Ge(100)-(2×1) passivated with one Cl per dimer atom, in which 6.3 Cl/nm² have been swapped for F, surface unit cell of 1.28 nm² by r2SCAN+rVV10 (remark: from a provisional projection) -> avg. ICOHP (Ge–Ge back bonds, intact), before modification, surface Ge binding 1 added F -4.98 eV, final-state average ICOHP of the unbroken back bonds to Ge of surface Ge atoms having 1 added F neighbors -5.14 eV